* Ti3GaN (titanium gallium nitride) (space group P4/mbm, tetragonal), (1 0 0) slab, t_film = 14.1 Å: GGA-PBEsol work function 2.77 eV